Calculated properties

According to DFT-r2SCAN, Ti2NbGe6 (titanium niobium germanide) (space group C222) has an average DOS within approximately ±0.2 eV of the Fermi level of 0.330 states/eV per atom.
According to GAM, Nb (space group Cccm) has an average DOS within approximately ±0.2 eV of the Fermi level of 1.055 states/eV per atom.